{"formula": "Li2ZrF6", "sg": "P-31m", "case": "(10-10) surface, 12.9 Å film", "xc": "PBEsol", "specific surface energy [J/m^2]": 0.27}